Calculated properties

| Crystal | Case | Method | Remark | Thermochemical threshold energy at 0 K [eV] |
|---|---|---|---|---|
| gas-phase dissociative electron attachment e⁻ + NEt3 → CH3CHN(CH2CH3)2⁻ + H | parent molecule: triethylamine | CCSD(T)//ωB97X-D3(BJ) | not checked against measurements | 4.02 |
| gas-phase dissociative ionization e⁻ + MoO(OEt) → Mo(OEt) + O⁺ + 2 e⁻ | - | B2GP-PLYP-D3(BJ)//ωB97X-D3(BJ) | not checked against measurements | 20.61 |
| gas-phase dissociative ionization e⁻ + GaMe(SMe) → Ga(SMe)⁺ + CH3 + 2 e⁻ | - | PBE0-D3(BJ)//ωB97X-D3(BJ) | not checked against measurements | 9.43 |
| electron-induced fragmentation of a free P(NH₂) molecule into a singly charged phosphorus cation, neutral NH₂ and 2 outgoing electrons | - | r2SCAN-D4//ωB97X-D3(BJ) | not checked against measurements; a ground state's spin is unsure | 13.73 |
| dissociative ionization of gaseous MgCl(NH₂) by electron impact to give MgCl + NH₂⁺ + 2 e⁻ | - | PBE0-D3(BJ)//ωB97X-D3(BJ) | not checked against measurements | 14.43 |
| the gas-phase ion-pair formation e⁻ + SnF4(NHMe2) → SnF3(NHMe2)⁺ + F⁻ + e⁻ | - | PBE0-D3(BJ)//ωB97X-D3(BJ) | not checked against measurements | 8.78 |
| polar dissociation of an isolated HfF(NH₃) molecule to HfF⁻ and NH₃⁺ by electron impact | - | ωB97M-V//ωB97X-D3(BJ) | not checked against measurements | 10.98 |
| dissociative attachment (e + TiCl → Ti⁻ + Cl, gas phase) | - | r2SCAN-D4//ωB97X-D3(BJ) | not checked against measurements | 4.32 |